Formula & Space group & System & Functional & Remark & Relative energy ΔE with respect to the most favorable terrace site [eV] \\
\hline
Mo & Im-3m & Br adatom on the (110) surface, unreconstructed, with the step along [1-11], on the vicinal (5 4 -1) surface with terraces 11.5 Å wide, one Br per 8.1 Å of step, with Br at the step, bonded to 2 Mo of the step's edge & GGA-PBEsol & not checked against measurements & -0.21 \\